Computed values

| Crystal | Space group | System | Functional | Result |
|---|---|---|---|---|
| boron-doped silicon (4×10¹⁸ cm⁻³) topped by 35 nm doped with phosphorus to 6×10²⁰ cm⁻³, after a drive-in of 0.001 s at 1220 °C | - | - | VASP (r²SCAN) with the Fermi model | junction movement during drive-in 5.47 nm; R_□ 141 Ω/sq; dopant profile abruptness at the junction 0.728 nm/decade; active doping level at the surface 30.6 10¹⁹ cm⁻³ |
| ThInPo | I4/mmm | (001) surface | BEEF-vdW, on RPBE's structures | energy of adsorption Ead of carbon at the BEEF-vdW level 2.75 eV; BEEF-vdW-computed energy of adsorption for CO -0.57 eV; BEEF-vdW adsorption energy of C relative to that of CO 3.32 eV |